[HSE06] Sr4Sb2N, (100)-oriented film, ~10 Å thick, indexed on the ordered crystal's axes, outermost Sb replaced by Bi: calculated bandgap = 0.00 eV
[optB88-vdW] NbRuSi (No. 189): calculated bandgap = 0.00 eV; vs measured: NbRuSi (TiFeSi type, oI36, Ima2): band gap = 0 eV (a metal, no gap)
[HSE06] (11-20)-oriented ordered AlP0.5As0.5 surface (No. 166), thickness t = 3.6 Å: calculated bandgap = 0.81 eV
[BEEF-vdW] Nb4AlC2P (No. 187): calculated bandgap = 0.00 eV